Calculated properties

[r2SCAN+rVV10] La3BiO in Pm-3m: bulk modulus = 77 GPa
[r2SCAN+rVV10] Sb3O2F5 in P2/c: enthalpy of formation = -2.18 eV per atom
[r²SCAN] Y36W5TeO72 in P-1: enthalpy of formation = -3.59 eV per atom
[PBEsol] Au2TiAl(211) surface in Fm-3m: electron work function = 4.35 eV
[r²SCAN] Fe6GaB2 in Immm, O at an interstitial site (O_i): E_bind (single O interstitial) = 0.80 eV, ΔV_rel(O_i) = 9.8 Å³, Δμ_tot of the cell upon incorporation of a single O atom = 0.85 μB
[r²SCAN] Hf4ZrMnSb2 in I4/mcm: max. atomic moment = 2.58 μB, magnetic polarization J = 0.12 T, Fermi-level spin polarization magnitude = 24 %, lowest energy among non-FM spin configurations, referenced to FM = 8 meV per magnetic atom
[r²SCAN] La2Zn6Ge3 in P-62m: enthalpy of formation = -0.52 eV per atom
[r²SCAN] TlY3N2 in P63/mmc: enthalpy of formation = -1.45 eV per atom
[r²SCAN] Ba3Ti3O8 in Cmmm: bulk modulus = 158 GPa
[RPA, on RPBE's structures] Ca3InO(100) surface in Pm-3m, sites: 1: adsorption energy ΔE_ads of H at the random-phase approximation (RPA) level = -0.72 eV
[r²SCAN] Ba3SrCa2W2O12(01-1) surface in P1: γ_surf = 1.05 J m⁻²
[r²SCAN] KAg7Rh8S16 in Cm: bulk modulus = 86 GPa